First-principles data

harmonic transition-state theory on RPBE//rev-vdW-DF2 predicts that loss of one H atom from adsorbed CH$_{3}$NCH$_{2}$ to the surface, forming CH$_{3}$NCH* and H*, on Si-terminated TiSi$_{2}$ (C54) (111) has a log10 of the forward rate constant in s⁻¹ (200 °C) of 3.9, a log10 of the forward rate constant in s⁻¹ (300 °C) of 5.5, a log10 of the forward rate constant in s⁻¹ (400 °C) of 6.6, a log10 of the backward rate constant in s⁻¹ (300 °C, per site at unit coverages) of 6.8 and a log10 of the reaction probability per collision from the gas (300 °C) of -6.6.
r2SCAN+rVV10//rev-vdW-DF2 gives the reaction RuO4* → RuO3* + O* on Al-terminated RuAl(100) precovered with 2.8 CH3CH(CH2)CH3 per nm² (cell cross-section 1.07 nm^2) (remark: the same calculation in rev-vdW-DF2 missed its lab check on clean surfaces' barriers; the barrier may be too high, as the path starts above the reactants' lowest state; no saddle, and the path may rise further) an energy of the proposed path's top relative to the gas-phase reactant of -7.26 eV.
ωB97M-V//ωB97X-D3(BJ) gives gaseous IrCl3 (remark: strong spin-orbit coupling is left out) an energy of the singlet relative to the triplet of 14.1 kJ/mol.
HSE06 on r2SCAN+rVV10 geometries gives P42/nmc-phase ZrO$_{2}$ with 3.12% Ga and 3.12% Sc cation substitution, compensated by vacancies on 1.56% of the O sites (no applied stress, one SQS realization with cell contents Zr$_{30}$GaScO$_{63}$) (remark: the same calculation in r2SCAN+rVV10 missed its lab check) an energy relative to the polar Pca21 phase of 8.7 meV per formula unit.
PBE0-D3(BJ)//ωB97X-D3(BJ) gives PH$_{2}$(CF$_{3}$) → PH(CF$_{3}$) + H (gas phase) (remark: not checked against measurements) a bond dissociation energy at 0 K of 3.37 eV.
PBE0-D3(BJ)//ωB97X-D3(BJ) (ωB97X-V for some structures) gives the gas-phase reaction MoOF4 + cyclo[OSiH2OSiH2OSiH2] → MoO(OSiH2OSiH2OSiH2F)F3 (second reactant: a molecular model of a siloxane ring of three Si; surface modeled: silica) (remark: not checked against measurements) an activation enthalpy at 298 K (from separated reactants, singlet path) of 23.7 kJ/mol.
r²SCAN gives a Zn atom (bonded to 4 O; 2.74 Å from the defect) at an O vacancy holding one H (charge -1; as H on metal; the missing O was bonded to 2 In and 2 Zn; nearest metals Zn at 1.6 Å, In at 1.9 Å, Zn at 2.3 Å, In at 2.8 Å and Zn at 3.5 Å) in amorphous In-Ga-Zn oxide (In:Ga:Zn = 1:1:2) (remark: not checked against measurements; a learned potential made the glass; metals trap two of the electrons, and in HSE06 such forms are almost never as stable as charge +1; without the cell's charged background, about 0.2 eV higher per unit of positive charge; with the core hole its sign may differ) an initial-state Zn 1s binding-energy shift (relative to its element's mean in the defect-free film) of -0.05 eV and an initial-state Zn 1s binding-energy shift (relative to the same atom without the defect) of -0.10 eV.
r2SCAN+rVV10 gives a Si$_{Sb}$ center in cubic AlSb a Bader charge of the Si atom (defect charge -1) of -2.29 e.
HSE gives a W$_{C}$ center in diamond (C) a distance from the W atom to its nearest neighbour, C (charge -1) of 1.85 Å and a displacement of the W atom from the lattice site (charge -1) of 0.01 Å.
LAK on r2SCAN geometries predicts that an O atom (bonded to 2 In and 1 Ga; to 3 In and 1 Ga without the defect; 3.30 Å from the defect) at an O vacancy holding two H (charge +2; as one H on metal and a hydroxyl; the missing O was bonded to 2 In, 1 Ga and 1 Zn; nearest metals Zn at 2.0 Å, Ga at 2.1 Å, In at 2.6 Å, In at 2.7 Å and Ga at 3.3 Å) in amorphous InGaZnO4 of low density (4.75 g/cm³) (remark: such values missed their lab check; a learned potential made the glass) has a quadrupole coupling C_Q of ¹⁷O of 2.15 MHz.
B3LYP-D4/C-PCM with no outer waters gives aqueous [In(NH3)4(H2O)2]³⁺ (octahedral, singlet) a O-H bond length of the most positive H of 0.972 Å, a zero-point energy of 530.1 kJ/mol and a coordination number of In of 6.
PBE0-D3(BJ)//ωB97X-D3(BJ) gives the gas-phase dissociative electron attachment e⁻ + GaMe2(OEt) → GaMe(OEt) + CH3⁻ (remark: not checked against measurements) a thermochemical threshold energy at 0 K of 3.16 eV.
r2SCAN+rVV10//rev-vdW-DF2 predicts that the reaction CH3NCO* → CH3N* + CO* on Ru(10-11) (remark: not checked against measurements) has a reaction energy (each species adsorbed separately) of -1.32 eV.
r2SCAN+rVV10//rev-vdW-DF2 gives solid Zr(C16H34N2O2)(OiPr)2 (C16H34N2O2 has SMILES CN(CCN(C)CC([O-])C(C)(C)C)CC([O-])C(C)(C)C) (P$\bar{1}$ molecular solid, 2 f.u. in each primitive cell, hypothetical packing borrowed from the analogous titanium compound) (remark: the same calculation in rev-vdW-DF2 missed its lab check on differences between like compounds) a static sublimation energy (no vibrations) of 142.9 kJ/mol and a sublimation enthalpy at 298 K (estimated as the static energy minus 2RT) of 138.0 kJ/mol.
GGA-PBEsol predicts that w-Al$_{0.83}$Sc$_{0.17}$N:La with La at 2.08% of cation sites (unstressed, one Al$_{39}$Sc$_{8}$LaN$_{48}$ SQS, uniform polarity inversion across the flat-layer hexagonal state) (remark: the same calculation in r2SCAN+rVV10 missed its lab check; real films switch at far lower fields) has an intrinsic coercive field from the path's steepest slope (forward) of 17.8 MV/cm and an intrinsic coercive field from the path's steepest slope (backward) of 18.2 MV/cm.
rev-vdW-DF2 on r2SCAN+rVV10 geometries gives the reaction Si-OH + H2 → Si-H + H2O of one molecule with one Si-OH bond in non-crystalline SiO$_{2}$ with 1 mol of OH per 6 mol of Si (simulation cell Si$_{36}$O$_{75}$H$_{6}$) (reaction at Si in 4-fold O coordination, cleaving a representative 1.62 Å bond to O that links 1 H and 1 Si at an angle of 124°) (remark: not checked against measurements; the glass is a bond-switching model) an energy of the molecule beside the bond before it reacts (relative to the free gas and the empty glass) of 0.09 eV.
HSE predicts that interstitial Mg in alpha-quartz GeO2 (P3121) (remark: a further charge may be stable; a lower state may be missing; this method missed its lab check) has a highest stable charge of 2 e and a lowest stable charge of 0.00 e.
r²SCAN gives Ba-doped polar orthorhombic HfO$_{2}$ (Pca2₁) with Ba on 3.12% of cation sites and charge-compensating vacancies on 1.56% of O sites (mechanically free, single Hf$_{31}$BaO$_{63}$ SQS, monodomain, long axis as 1, polarization as 3, sign of P taken from the fluorite reference) (remark: not checked against measurements) an elastic constant C11 of 362 GPa, an elastic constant C22 of 378 GPa, an elastic constant C33 of 383 GPa, an elastic constant C23 of 122 GPa, an elastic constant C13 of 103 GPa and an elastic constant C12 of 133 GPa.
r²SCAN gives an In atom (neighbours O at 2.07, 2.11, 2.12, 2.17 and 2.32 Å; nearest metal Zn at 3.05 Å; 4.99 Å from the defect) at an O vacancy (charge +1; the missing O was bonded to 2 In and 1 Zn; nearest metals In at 2.0 Å, Zn at 2.1 Å, In at 2.2 Å, In at 3.1 Å and In at 3.3 Å) in amorphous In-Zn mixed oxide with a molar In-to-Zn ratio of 1:1 (remark: a learned potential made the glass; it may ionize in a larger cell; this form is never the stable one in HSE06) a net s spin on the atom (in its PAW sphere) of 0.002 electrons, a net p spin on the atom (in its PAW sphere) of 0.001 electrons and a net d spin on the atom (in its PAW sphere) of 0.001 electrons.
optB88-vdW//rev-vdW-DF2 gives the elementary step Al(C$_{2}$H$_{5}$)I* → Al(C$_{2}$H$_{5}$)* + I* at the Al/Sc-terminated (111) surface of Al$_{3}$Sc (remark: the same calculation in rev-vdW-DF2 missed its lab check) an activation barrier from the adsorbed reactant of 0.04 eV.
ωB97M-V//ωB97X-D3(BJ) predicts that the gas-phase oxidative addition Ir(C2H4)Cp + CH3CH2I → Ir(C2H4)(C2H5)CpI has a Eckart tunneling factor at the highest transition state (100 °C) of 1.1, a Eckart tunneling factor at the highest transition state (200 °C) of 1.1, a Eckart tunneling factor at the highest transition state (300 °C) of 1.1 and a Eckart tunneling factor at the highest transition state (400 °C) of 1.
r²SCAN gives Zr$_{6}$PtSb$_{2}$ (zirconium platinum antimonide) (P$\bar{6}$2m, No. 189) a lattice constant a of 7.847 Å and a lattice constant c of 3.715 Å.
r2SCAN+rVV10 gives Mo(CO)6 on 1 ML fcc-site H preadsorbed on Co(0001) (coverage 1.19 × 10¹⁴ cm⁻², molecular state) a deformation energy of the surface of 0.00 eV, a deformation energy of the adsorbate of 0.01 eV, an interaction energy of the deformed adsorbate and surface of -0.45 eV and a nonlocal dispersion term of the adsorption energy of -0.40 eV.
r2SCAN+rVV10 gives zinc blende GaN with Mg on 4.17% of the cation sites and Ti on 4.17% of the cation sites (stress-free, one quasi-random Ga44Mg2Ti2N48 cell) an effective coordination number of N of 4.0 and a mean bond length of N of 1.947 Å.